Calculated properties

We ran SevenNet-l3i5 (machine-learned potential) on Ge7S2SeTe4 (#160) (under biaxial strain of -0.8% in the (0001) plane) and found that its atomic volume is 25.6 Å³/atom.